Calculated properties

Co8In (No. 139) | r²SCAN | lightness in the CIE L*a*b* color space: 86 | redness (a*): -3 | b* coordinate in CIELAB colour space: 10 | CIELAB chroma C*: 10
Rb2UGeTe4 (No. 10) | r²SCAN+rVV10 | distance to the convex hull: 50 meV atom⁻¹ | E_coh: 3.62 eV atom⁻¹ | volumetric mass density: 5.65 g/cm^3 | formation energy per atom including spin-orbit coupling: -0.899 eV atom⁻¹
MgB9N (R-3m) | r²SCAN | Bader partial charge averaged over Mg sites: 1.72 e | Bader partial charge averaged over B sites: 0.06 e | Bader partial charge averaged over N sites: -2.29 e
TlPbBiCl6 (No. 163) | r²SCAN+rVV10 | closest Bi–Cl contact distance: 2.72 angstrom | closest Pb–Cl contact distance: 2.89 angstrom | closest Tl–Cl contact distance: 3.16 angstrom